Calculated properties

gaseous Hf(SiMe3)Cl3, name: trichloro(trimethylsilyl)hafnium
functional: B2GP-PLYP-D3(BJ)//ωB97X-D3(BJ)
remark: not checked against measurements
vertical IP: 8.58 eV
adiabatic ionization potential: 7.91 eV
electron affinity at the fixed neutral geometry: 0.62 eV
electron affinity (adiabatic): 1.02 eV
vertical detachment energy of the anion: 1.74 eV

gaseous HfF4(PH3), name: tetrafluoro(phosphine)hafnium
functional: B2GP-PLYP-D3(BJ)//ωB97X-D3(BJ)
remark: not checked against measurements
vertical IP: 11.66 eV
adiabatic ionization potential (cation consists of loosely bound fragments): 9.76 eV
electron affinity (adiabatic): 0.17 eV
vertical detachment energy of the anion: 1.26 eV

gaseous SnCl2(NEt2), name: dichloro(diethylamido)tin
functional: r2SCAN-D4//ωB97X-D3(BJ)
remark: not checked against measurements
vertical IP: 8.46 eV
adiabatic ionization potential (cation consists of loosely bound fragments): 6.26 eV
electron affinity at the fixed neutral geometry: 2.29 eV
electron affinity (adiabatic): 2.85 eV
vertical detachment energy of the anion: 3.40 eV

gaseous IrO2, name: iridium dioxide
functional: ωB97M-V//ωB97X-D3(BJ)
remark: not checked against measurements; unsure, as CCSD(T) disagrees
vertical IP: 11.00 eV

gaseous SiH2=NH, name: silanimine
functional: PBE0-D3(BJ)//ωB97X-D3(BJ)
vertical IP: 9.80 eV
adiabatic ionization potential: 9.05 eV

gaseous V(SiH3)3, name: tris(silyl)vanadium
functional: B2GP-PLYP-D3(BJ)//ωB97X-D3(BJ)
remark: not checked against measurements; spin-contaminated
vertical IP: 7.12 eV
IP_ad (cation rearranges during geometry optimization): 5.64 eV
electron affinity at the fixed neutral geometry: 0.96 eV
electron affinity (adiabatic): 2.57 eV

gaseous Ta(NtBu)F3, name: (tert-butylimido)trifluorotantalum
functional: B2GP-PLYP-D3(BJ)//ωB97X-D3(BJ)
remark: not checked against measurements
vertical IP: 9.93 eV
adiabatic ionization potential: 9.32 eV
electron affinity (adiabatic): 0.55 eV
vertical detachment energy of the anion: 1.91 eV

gaseous MoBr2, name: molybdenum dibromide
functional: PBE0-D3(BJ)//ωB97X-D3(BJ)
remark: not checked against measurements
vertical IP: 8.57 eV
adiabatic ionization potential: 8.42 eV
electron affinity at the fixed neutral geometry: 1.94 eV
electron affinity (adiabatic): 2.59 eV
vertical detachment energy of the anion: 2.86 eV

gaseous PdF3, name: palladium trifluoride
functional: PBE0-D3(BJ)//ωB97X-D3(BJ)
remark: not checked against measurements; the double hybrid and the other functionals disagree
vertical IP: 12.43 eV

gaseous PbO2, name: lead dioxide
functional: PBE0-D3(BJ)//ωB97X-D3(BJ)
remark: not checked against measurements
vertical IP: 10.48 eV
IP_ad (cation rearranges during geometry optimization): 7.10 eV
electron affinity at the fixed neutral geometry: 1.03 eV
electron affinity (adiabatic): 2.29 eV
vertical detachment energy of the anion: 2.80 eV

gaseous PHMe2, name: dimethylphosphine
functional: CCSD(T)//ωB97X-D3(BJ)
vertical IP: 9.07 eV

gaseous Ni(MeCp)F, name: fluoro(methylcyclopentadienyl)nickel
functional: r2SCAN-D4//ωB97X-D3(BJ)
remark: not checked against measurements
vertical IP: 8.22 eV
adiabatic ionization potential: 7.94 eV

gaseous ZnH(NMe2), name: (dimethylamido)hydridozinc
functional: CCSD(T)//ωB97X-D3(BJ)
remark: not checked against measurements
vertical IP: 7.82 eV
adiabatic ionization potential: 7.65 eV

gaseous SiH(NMe2), name: (dimethylamido)hydridosilicon
functional: PBE0-D3(BJ)//ωB97X-D3(BJ)
remark: not checked against measurements
vertical IP: 8.28 eV
adiabatic ionization potential: 7.92 eV

gaseous Fe(allyl), name: (allyl)iron
functional: B2GP-PLYP-D3(BJ)//ωB97X-D3(BJ)
remark: not checked against measurements; a ground state's spin is unsure
vertical IP: 6.68 eV
adiabatic ionization potential: 6.49 eV
electron affinity at the fixed neutral geometry: 0.64 eV

gaseous BCl3(NMe3), name: trichloro(trimethylamine)boron
functional: r2SCAN-D4//ωB97X-D3(BJ)
remark: not checked against measurements
vertical IP: 9.52 eV
adiabatic ionization potential (cation consists of loosely bound fragments): 8.45 eV

gaseous ZnPh, name: phenylzinc
functional: CCSD(T)//ωB97X-D3(BJ)
remark: not checked against measurements
vertical IP: 7.23 eV
adiabatic ionization potential: 7.11 eV
electron affinity at the fixed neutral geometry: 1.10 eV
electron affinity (adiabatic): 1.20 eV
vertical detachment energy of the anion: 1.38 eV

gaseous CH2FCF2, name: 1,1,2-trifluoroethyl radical
functional: B2GP-PLYP-D3(BJ)//ωB97X-D3(BJ)
remark: not checked against measurements
vertical IP: 9.85 eV
electron affinity at the fixed neutral geometry: 0.21 eV
adiabatic electron affinity for forming the anion as weakly bound fragments: 2.20 eV
vertical detachment energy (VDE) of the anion as a loosely bound fragment complex: 4.43 eV

gaseous SnMe3(CH2Ph), name: (benzyl)trimethyltin
functional: ωB97M-V//ωB97X-D3(BJ)
remark: not checked against measurements
vertical IP: 8.02 eV
adiabatic ionization potential: 7.46 eV

gaseous Ti(OEt), name: ethoxotitanium
functional: CCSD(T)//ωB97X-D3(BJ)
remark: not checked against measurements; a ground state's spin is unsure
vertical IP: 6.15 eV
adiabatic ionization potential: 5.92 eV
electron affinity at the fixed neutral geometry: 0.83 eV
electron affinity (adiabatic): 0.90 eV

gaseous C2F5CH2OH, name: 2,2,3,3,3-pentafluoro-1-propanol
functional: PBE0-D3(BJ)//ωB97X-D3(BJ)
vertical IP: 11.29 eV
adiabatic ionization potential: 10.64 eV

gaseous GeH(SiH3), name: hydrido(silyl)germanium
functional: ωB97M-V//ωB97X-D3(BJ)
vertical IP: 8.74 eV

gaseous BMe(OMe), name: methoxo(methyl)boron
functional: r2SCAN-D4//ωB97X-D3(BJ)
remark: not checked against measurements
vertical IP: 7.50 eV
adiabatic ionization potential: 5.86 eV
electron affinity (adiabatic): -0.02 eV
vertical detachment energy of the anion: 0.21 eV

gaseous V(OH)4, name: tetrahydroxovanadium
functional: PBE0-D3(BJ)//ωB97X-D3(BJ)
remark: not checked against measurements
vertical IP: 8.68 eV
adiabatic ionization potential: 7.95 eV
electron affinity at the fixed neutral geometry: 0.40 eV
electron affinity (adiabatic): 1.25 eV
vertical detachment energy of the anion: 2.11 eV

gaseous MoO2(OEt), name: ethoxodioxomolybdenum
functional: CCSD(T)//ωB97X-D3(BJ)
remark: not checked against measurements
vertical IP: 8.70 eV
adiabatic ionization potential: 8.43 eV
electron affinity at the fixed neutral geometry: 1.60 eV
electron affinity (adiabatic): 1.87 eV
vertical detachment energy of the anion: 1.90 eV

gaseous ZrFCl, name: chlorofluorozirconium
functional: PBE0-D3(BJ)//ωB97X-D3(BJ)
remark: not a one-electron transition, so may not be a spectrum's first strong band
vertical IP: 7.44 eV

gaseous ZnMeEt, name: ethyl(methyl)zinc
functional: B2GP-PLYP-D3(BJ)//ωB97X-D3(BJ)
vertical IP: 8.93 eV

gaseous ZrO(OH)2, name: dihydroxooxozirconium
functional: B2GP-PLYP-D3(BJ)//ωB97X-D3(BJ)
remark: not checked against measurements
vertical IP: 10.72 eV
adiabatic ionization potential: 9.54 eV
electron affinity at the fixed neutral geometry: 0.89 eV
electron affinity (adiabatic): 1.09 eV
vertical detachment energy of the anion: 1.16 eV

gaseous Nb(NtBu)(OH)2, name: (tert-butylimido)dihydroxoniobium
functional: B2GP-PLYP-D3(BJ)//ωB97X-D3(BJ)
remark: not checked against measurements
vertical IP: 7.00 eV
adiabatic ionization potential: 6.61 eV
electron affinity at the fixed neutral geometry: 0.59 eV
electron affinity (adiabatic): 0.73 eV
vertical detachment energy of the anion: 0.76 eV

gaseous FeCl(CO), name: carbonylchloroiron
functional: CCSD(T)//ωB97X-D3(BJ)
remark: not checked against measurements
vertical IP: 8.79 eV
adiabatic ionization potential: 8.10 eV
electron affinity at the fixed neutral geometry: 1.42 eV
electron affinity (adiabatic): 1.66 eV
vertical detachment energy of the anion: 1.75 eV

gaseous TeMe(NHMe), name: methyl(methylamido)tellurium
functional: PBE0-D3(BJ)//ωB97X-D3(BJ)
remark: not checked against measurements
vertical IP: 7.90 eV
adiabatic ionization potential: 7.22 eV

gaseous WHCl, name: chlorohydridotungsten
functional: B2GP-PLYP-D3(BJ)//ωB97X-D3(BJ)
remark: not checked against measurements
vertical IP: 8.30 eV
adiabatic ionization potential: 8.11 eV
electron affinity at the fixed neutral geometry: 0.88 eV
electron affinity (adiabatic): 1.33 eV
vertical detachment energy of the anion: 1.91 eV